First-principles data

Task: estimate the DFT (PBE) result for silver(II,III) oxide in Pm-3n.
Answer: magnetic moment per atom 0.00 μB/atom

Q: What does DFT (PBE) give for Ti3B8P6 in P-3m1?
A: The magnetic moment per atom is 0.00 μB/atom.

Task: estimate the r²SCAN+rVV10 result for AgCs2H in R-3m.
Answer: magnetic moment per atom 0.00 μB/atom

Task: estimate the DFT (r2SCAN) result for U2Ba2NaCsO9 in P-3m1.
Answer: magnetic moment per atom 0.00 μB/atom

Q: What does HSEsol give for Rb2HgPdCl6 in I4/mmm?
A: The magnetic moment per atom is 0.00 μB/atom.

Task: estimate the DFT (r2SCAN) result for PbMg in P-6m2.
Answer: magnetic moment per atom 0.00 μB/atom

Q: What does DFT (PBE) give for LiB2H7 in C2?
A: The magnetic moment per atom is 0.00 μB/atom.

Task: estimate the DFT (r2SCAN) result for SnTiBa4O8 in Cmmm.
Answer: magnetic moment per atom 0.00 μB/atom

Q: What does r²SCAN+rVV10 give for Mg3HgSe4 in P-43m?
A: The magnetic moment per atom is 0.00 μB/atom.

Q: What does hybrid DFT (HSE06) give for monoclinic barium bismuthate in C2/m?
A: The magnetic moment per atom is 0.00 μB/atom.

Task: estimate the r²SCAN+rVV10 result for FrCsPdBr4 in C2/m.
Answer: magnetic moment per atom 0.00 μB/atom

Task: estimate the r²SCAN+rVV10 result for Pb2CsF5 in P-3m1.
Answer: magnetic moment per atom 0.00 μB/atom

Q: What does rev-vdW-DF2 give for InTeI in R-3m?
A: The magnetic moment per atom is 0.00 μB/atom.

Q: What does vdW-DF-cx give for rhombohedral CsGeBr3 in R3m?
A: The magnetic moment per atom is 0.00 μB/atom.

Q: What does r²SCAN0 give for NaTaF6 in I4/m?
A: The magnetic moment per atom is 0.00 μB/atom.

Task: estimate the DFT (PBE) result for V2BO4 in Imm2.
Answer: magnetic moment per atom 0.00 μB/atom